Simulation summary

formula  case  method  remark  ¹⁷O QCC (C_Q) [MHz]  quadrupolar asymmetry parameter η_Q
low-density a-InGaZnO₄ (ρ = 5.53 g/cm³)  O atom (bonded to 2 In and 2 Zn at 1.97 to 2.18 Å), non-defective cell, melt-quench realization 2  r2SCAN  such values missed their lab check; a learned potential made the glass; the sign means little, as η is near 1  -2.73  0.98